- beta-Si3N4 in #176, N_Si defect, total spin moment of 1 μB in the -2 charge state and 0 μB in the -3 charge state: r²SCAN (remark: such values missed their lab check) relaxation energy in charge state -2, from the equilibrium geometry of charge state -3 1.70 eV, Huang–Rhys factor in charge state -2, starting from the geometry of charge state -3 30, effective phonon frequency ħΩ for charge state -2 in the -2/-3 configuration coordinate diagram 52 meV, relaxation energy in charge state -3, from the equilibrium geometry of charge state -2 1.66 eV, Huang–Rhys factor in charge state -3, starting from the geometry of charge state -2 24, effective phonon frequency ħΩ for charge state -3 in the -2/-3 configuration coordinate diagram 64 meV
- F at an asymmetric GB (misorientation angle 70°, planes (10 -6 -4 1)/(8 -6 -2 -9)) in Ru (hcp), lowest arrangement found, 3.97 solute atoms per nm²: PBEsol + Landauer transport (remark: the same calculation in r2SCAN missed its lab check on pure metals' clean boundaries; the solute changed the boundary's structure; a lower structure may exist) ΔγGB (specific resistance change from the clean GB) 0.154 fΩ m², specific resistance 0.916 fΩ m², mean electron reflection probability for incidence from the (10 -6 -4 1) grain 56.4 %, mean electron reflection probability for incidence from the (8 -6 -2 -9) grain 61.6 %, Landauer conductance per unit cross-sectional area 0.6439 ×10¹⁵ S/m²
- amorphous HfO2 with 6.7 OH per nm², reaction O-H* + HfCp(NMe2)3 → O-Hf(C5H5)(NMe2)2* + HNMe2 (HfCp(NMe2)3 = (cyclopentadienyl)tris(dimethylamido)hafnium) at a full inhibitor layer of 1,3-dimethylimidazol-2-ylidene (bound by IMe + H* → C5H9N2*; 0.8 per nm²), 1.19 nm² cell: HSE06-D3(BJ)//r2SCAN+rVV10 (remark: not checked against measurements; one patch of a glass that a learned potential made) ΔE_rxn (separated reactants → adsorbed products) -2.57 eV, reaction energy to the fully separated products, referenced to the separated reactants -1.94 eV
- CH2CHCCH* + O* → CHCHCCH* + OH* step on the (211) surface of Ir: r2SCAN+rVV10//rev-vdW-DF2 (remark: not checked against measurements) ΔEr (each adsorbed species calculated separately) 0.00 eV